amorphous WO3 with 4.1 OH/nm² (model of the native oxide on W), reaction [C4H9O3P]H* + MoCl5 → [C4H9O3P]MoCl4* + HCl at a full inhibitor layer of butylphosphonic acid (bound by BuPO3H2 + OH* → PC4H10O3* + H2O; 1.4 per nm²), less one molecule per cell,, surface cell area 1.46 nm², p = 10 Pa; transition-state theory on rev-vdW-DF2//r2SCAN+rVV10 (remark: not checked against measurements; from a constrained structure, not a true saddle; one patch of a glass that a learned potential made; the true top may be higher; with estimated vibrations); Ea(from adsorbed state, 400 °C) in the Arrhenius rate law 0.58 eV; log10(k/s⁻¹) from the adsorbed state at 400 °C 8.9; log10 of the reaction probability per surface collision at 400 °C -3.2
Pbcn-phase HfO2 with Ti substituting 37.5% of the cations, zero stress, one Hf20Ti12O64 special quasirandom structure (SQS); r2SCAN+rVV10 (remark: not checked against measurements); shortest pseudocubic lattice parameter 4.776 Å; bpc (apc ≤ bpc ≤ cpc) 5.077 Å; max(apc, bpc, cpc) 5.635 Å
dicobalt hexacarbonyl tert-butylacetylene adsorbed on Ru(0001), with a full layer of H in fcc hollows, molecularly adsorbed at 0.63 per nm²; rev-vdW-DF2 (remark: not checked against measurements); electronic adsorption energy ΔE_ads, exothermic negative -0.73 eV
W (space group Im-3m), Si on W's site at the 1/2⟨111⟩ 71° mixed dislocation, Burgers vector 1/2⟨111⟩, line along ⟨111⟩, glide plane (110), one defect per 8.2 Å of line; DFT-PBEsol; nearest-neighbor distance of Si at the dislocation core 2.44 Å; net charge of Si at the dislocation core from Löwdin population analysis -0.26 e; distance from the dislocation core center to the most stable site 1.3 Å; ΔV/V (Voronoi) of its most favorable site in the clean core -3.1 %
Pt–Pb pair (neutral atoms, isolated), lowest electronic state found, relative to the separated-atom limit; scalar-relativistic PBE0 (remark: not checked against measurements); V(r = 0.45 Å) 8287.4 eV; V(r = 0.5 Å) 5765.9 eV; V(r = 0.6 Å) 3031.5 eV; V(r = 0.7 Å) 1712.8 eV; V(r = 0.8 Å) 1009.1 eV; V(r = 0.9 Å) 615.3 eV
interstitial O2 molecule in a-InGaZnO of composition In:Ga:Zn = 1:1:2, at the edge of a void, where it stays an S = 1 O2 molecule at net charge 0, neither O attached to a metal, electron chemical potential at the CBM, O2 gas reservoir; DFT-HSE06 (remark: a learned potential made the glass; not checked against measurements, and a related check on crystals missed; without dispersion; one site in one model; includes a lasting rearrangement of the glass); defect formation energy E^f[X^q] for q = -1 -0.04 eV; defect formation energy E^f[X^q] for q = -2 -1.13 eV
gas-phase reaction NbI → Nb + I; a collision-limit estimate on r2SCAN-D4//PBE0-D3(BJ) (remark: not checked against measurements; spin-orbit coupling is treated only roughly); maximum possible log10 k∞ at 200 °C, k∞ in s⁻¹ -18.4; maximum possible log10 k∞ at 300 °C, k∞ in s⁻¹ -12.7; maximum possible log10 k∞ at 400 °C, k∞ in s⁻¹ -8.7
(-1 0 1)//(0 0 -1) asymmetric boundary (47°) in MnP-structured NiSi; PBEsol + Landauer transport (remark: the same calculation in r2SCAN missed its lab check on pure metals' clean boundaries; may depend on the cell's size; may not be converged); AR 2.28 fΩ m²; mean electron reflection probability for incidence from the (-1 0 1) grain 60.9 %; mean electron reflection probability for incidence from the (0 0 -1) grain 52.7 %; area-normalized Landauer conductance 0.2492 ×10¹⁵ S/m²